First-principles data

[r²SCAN] Cd2Zn4SeTe5 (P3m1) (remark: without LO-TO splitting): ω_max(Γ) = 219 cm⁻¹